DFT results

## Al8Ge (I4/mmm, #139)
r²SCAN results
ε1 at 633 nm: -58
imaginary part of the dielectric function at 633 nm: 34

## Mg2RuSi (P63/mmc, #194)
r²SCAN results
ε1 at 633 nm: -4.6
imaginary part of the dielectric function at 633 nm: 12

## Ca2Pt5Ga4 (Fmmm, #69)
r²SCAN results
ε1 at 633 nm: -7.3
imaginary part of the dielectric function at 633 nm: 13

## Mg8PtGe2 (C2/m, #12)
r²SCAN results
ε1 at 633 nm: 2.7
imaginary part of the dielectric function at 633 nm: 29

## CaPdCuGa (R3m, #160)
r²SCAN results
ε1 at 633 nm: -7.9
imaginary part of the dielectric function at 633 nm: 3.5

## Sc5IrCu4 (P4/mmm)
r²SCAN results
ε1 at 633 nm: -3.0
imaginary part of the dielectric function at 633 nm: 8.2

## MgRh6Al5 (Immm, #71)
r²SCAN results
ε1 at 633 nm: 0.85
imaginary part of the dielectric function at 633 nm: 18

## PdPt12Zn3 (P4/mmm, #123)
r²SCAN results
ε1 at 633 nm: -16
imaginary part of the dielectric function at 633 nm: 22

## YV2Si2 (I4/mmm, #139)
r²SCAN results
ε1 at 633 nm: 0.88
imaginary part of the dielectric function at 633 nm: 22

## PdAg2Zn6 (P-62m)
r²SCAN results
ε1 at 633 nm: -14
imaginary part of the dielectric function at 633 nm: 12

## Ca2YAu (P4mm)
r²SCAN results
ε1 at 633 nm: -10
imaginary part of the dielectric function at 633 nm: 8.2

## MoPd2Zn (P4/mmm, #123)
r²SCAN results
ε1 at 633 nm: -3.7
imaginary part of the dielectric function at 633 nm: 25

## SmPd2Ga (Pnma, #62)
r²SCAN results
ε1 at 633 nm: -2.2
imaginary part of the dielectric function at 633 nm: 19

## Y2ScIn9 (P4/mmm, #123)
r²SCAN results
ε1 at 633 nm: -18
imaginary part of the dielectric function at 633 nm: 30

## Y3RhPt2Ga2Sn (Amm2)
r²SCAN results
ε1 at 633 nm: 8.9
imaginary part of the dielectric function at 633 nm: 16

## La2RhZn7 (P-4m2, #115)
r²SCAN results
ε1 at 633 nm: -10
imaginary part of the dielectric function at 633 nm: 15

## Y6As5Te (C2/m, #12)
r2SCAN+rVV10 results
ε1 at 633 nm: 11
imaginary part of the dielectric function at 633 nm: 7.1

## Zr3TaC4 (Pm-3m, #221)
r²SCAN results
ε1 at 633 nm: 9.1
imaginary part of the dielectric function at 633 nm: 9.5

## FeB4 (Immm, #71)
r²SCAN results
ε1 at 633 nm: 13
imaginary part of the dielectric function at 633 nm: 9.9

## Zr2Fe2Rh2GaAl (P-4m2, #115)
r²SCAN results
ε1 at 633 nm: 7.8
imaginary part of the dielectric function at 633 nm: 14

## Nb3B2S (P63/mmc)
r²SCAN results
ε1 at 633 nm: 2.2
imaginary part of the dielectric function at 633 nm: 20

## ZrTi2Nb (Pmma, #51)
r²SCAN results
ε1 at 633 nm: -6.2
imaginary part of the dielectric function at 633 nm: 25

## Ba2Mg6PdZn (Fm-3m, #225)
r²SCAN results
ε1 at 633 nm: 0.20
imaginary part of the dielectric function at 633 nm: 19

## ScAgIn (P63/mmc, #194)
r²SCAN results
ε1 at 633 nm: -5.7
imaginary part of the dielectric function at 633 nm: 13

## LaRhP (P213, #198)
r²SCAN results
ε1 at 633 nm: 7.4
imaginary part of the dielectric function at 633 nm: 22

## La3ScMg2 (P4/mmm, #123)
r²SCAN results
ε1 at 633 nm: -5.5
imaginary part of the dielectric function at 633 nm: 19

## Ca4ZnIn2 (R-3m)
r²SCAN results
ε1 at 633 nm: -0.79
imaginary part of the dielectric function at 633 nm: 12

## Ca2Pd4ZnSi3 (P-4m2, #115)
r²SCAN results
ε1 at 633 nm: -11
imaginary part of the dielectric function at 633 nm: 12

## Ti4CrRh3 (P4/mmm)
r²SCAN results
ε1 at 633 nm: 3.7
imaginary part of the dielectric function at 633 nm: 19

## Ca3Zn2Ga3 (Cmcm, #63)
r²SCAN results
ε1 at 633 nm: -7.2
imaginary part of the dielectric function at 633 nm: 20

## Ca2Ni3RhGe4 (P-4m2, #115)
r²SCAN results
ε1 at 633 nm: -7.6
imaginary part of the dielectric function at 633 nm: 14

## La2MgIr2Al (Ibam, #72)
r²SCAN results
ε1 at 633 nm: -2.9
imaginary part of the dielectric function at 633 nm: 15